Computed values

ωB97M-V//ωB97X-D3(BJ) predicts that gaseous Mg(OiPr)2 (name: diisopropoxomagnesium) (remark: not checked against measurements) has a vertical ionization energy of 9.32 eV, an adiabatic ionization energy of 8.85 eV, an adiabatic electron affinity of 0.31 eV and an anion vertical detachment energy of 1.15 eV.
harmonic transition-state theory on RPBE//rev-vdW-DF2 predicts that CH3CH(CH2)CH3 loss from adsorbed Al(CH3CH(CH2)CH3)(Cp) to give Al(Cp)* + CH3CH(CH2)CH3* on Al-terminated Al3Ti(110) (remark: no saddle, as the path falls straight to the products) has a log10 of the forward rate constant in s⁻¹ (200 °C) of 10.9, a log10 of the forward rate constant in s⁻¹ (300 °C) of 11.2, a log10 of the forward rate constant in s⁻¹ (400 °C) of 11.4 and a log10 of the backward rate constant in s⁻¹ (300 °C, per site at unit coverages) of 7.8.
PBEsol on r2SCAN geometries gives interstitial Co in amorphous TeO2 (charge q = +2, average of all cells) (remark: not checked against measurements; a learned potential made the glass) a barrier to migrate 10 Å from its lowest site of 1.49 eV.
r2SCAN+rVV10 predicts that one S atom on free-standing graphene with a trivacancy (remark: r2SCAN+rVV10 missed the one such barrier measured; bonds of the sheet break open; only between two bound sites, not for getting free; the top is a crossing of two spin states, not a saddle; leaving the opening costs more) has a barrier to pass through the sheet from where it lands of 0.40 eV.